DFT results

* (112̄0) Al₅Co₂NiRu₂ surface (R3̄m, no. 166), 6.1 Å thick film: HSE12s (remark: doubtful: it includes the strain energy of another functional's geometry) specific surface energy 2.48 J/m2
* (001) PPdTi surface (Pnma, no. 62), 10.9 Å thick film: hybrid DFT (HSE06) (remark: doubtful: it includes the strain energy of another functional's geometry) specific surface energy 1.78 J/m2
* SrScIn (P4/nmm), (100) surface, 4.9 Å film: r²SCAN+SOC specific surface energy 0.84 J/m2
* KSnH (Ama2), (100) surface, 11.7 Å film: DFT (r2SCAN) specific surface energy 0.45 J/m2
* (112̄0) ilmenite-type CaO₃Sn surface, 11.0 Å thick film: SCAN+rVV10 (remark: doubtful: it includes the strain energy of another functional's geometry) specific surface energy 1.46 J/m2
* (110) Ni₅V surface (C2/m, no. 12), 9.4 Å thick film: HISS (remark: doubtful: it includes the strain energy of another functional's geometry) specific surface energy 2.65 J/m2
* (0001) Cu₂Sn₃ surface (P6₃/mmc, no. 194), 6.3 Å thick film: r²SCAN+rVV10 (remark: doubtful: it includes the strain energy of another functional's geometry) specific surface energy 0.92 J/m2
* Al2B2P3Sb (R3m), (11-20) surface, 3.7 Å film: DFT-PBEsol specific surface energy 0.67 J/m2